tetragonal barium cuprate (BaCuO<sub>2</sub>) (P4/mmm), V<sub>O</sub>[0] defect, 32-atom cell by r²SCAN → mean radial shift ⟨Δr⟩ of the defect's first neighbours (negative if inward) 0.066 angstrom, maximum host-atom displacement Δr<sub>max</sub> 0.168 angstrom
monoclinic Ga<sub>4</sub>Al<sub>2</sub>P<sub>3</sub>As<sub>3</sub> (Pm), Ga<sub>Al</sub>[0] defect (site 2 of 2), 24-atom cell, from the pure elements by PBEsol+D3(BJ) (remark: doubtful: it includes the strain energy of another functional's geometry) → defect formation energy 0.30 eV
triclinic Ca<sub>3</sub>MgNb<sub>2</sub>N<sub>6</sub> (P1) by PBEsol → aggregate compressional wave velocity V<sub>P</sub> 6.648 km s⁻¹, aggregate shear-wave velocity V<sub>S</sub> 3.452 km s⁻¹, elastic Debye temperature θ<sub>D</sub> 472.1 K
KRhTe2 (R3m), Mn substituting for Rh, 1 in 7 by r2SCAN+rVV10 → net spin magnetic moment per cell 4 μ_B, largest local spin magnetic moment μ<sub>spin</sub> 4.168 μ_B
(1 1 0)-oriented monoclinic Nb<sub>8</sub>W<sub>2</sub>Mo surface (C2/m), 8.5 Å film by MS0 → electronic density of states near the Fermi level (within about 0.2 eV) 0.892 states/eV per atom
Ti4Ag3 (I4/mmm), Hf substituting for Ti (site 1 of 2), 1 in 20 by MS0 (remark: doubtful: it includes the strain energy of another functional's geometry) → substitution energy 0.03 eV
rhombohedral MgSc<sub>4</sub>Ir<sub>2</sub>Cu (R-3m) by r2SCAN+SOC → electronic density of states near the Fermi level (within about 0.4 eV) 0.594 states/eV per atom
orthorhombic Pt<sub>3</sub>Ni<sub>2</sub>Al (Cmmm) by HSE06 (remark: doubtful: it includes the strain energy of another functional's geometry) → formation energy per atom -0.69 eV per atom
(0 1 0)-oriented monoclinic ordered Tl<sub>2</sub>S<sub>0.5</sub>Se<sub>0.5</sub> surface (C2/m), 8.7 Å film by vdW-DF2 (remark: doubtful: it includes the strain energy of another functional's geometry) → surface energy 0.27 J/m^2
rhombohedral Y<sub>2</sub>Rh<sub>3</sub>Au (R-3m), Y<sub>Au</sub>[0] defect, 24-atom cell by r2SCAN+SOC → electronic density of states near the Fermi level (within about 0.4 eV) 0.723 states/eV per atom
Zr2PtGa2 (P4/mbm), neutral H interstitial, 30-atom cell by PBEsol → electronic density of states near the Fermi level (within about 0.4 eV) 0.403 states/eV per atom
(1 0 1)-oriented rutile magnesium difluoride surface, 12.8 Å film by PBEsol → E<sub>vac</sub> − E<sub>VBM</sub> 8.37 eV
tetragonal Fe<sub>5</sub>Co<sub>3</sub>Pd<sub>2</sub> (P4/mmm) by PBEsol → computed band gap 0.00 eV
SbSeCl (C2/m), sheet, 2 layers by HISS → computed smallest valence-to-conduction band gap at the same k-point 2.095 eV, hole effective mass (harmonic mean over directions) 0.586 m0
monoclinic In<sub>3</sub>AlP<sub>3</sub>Sb (Cm), As<sub>Sb</sub> defect, 1 in 4 by DD-RSH-CAM → computed widest DOS gap near the Fermi level E<sub>F</sub> 1.160 eV, computed gap between the highest occupied and lowest unoccupied levels 1.160 eV
cubic ScPd (Pm-3m), Cd<sub>Pd</sub> defect, 1 in 16 by PBEsol → substitution energy 1.33 eV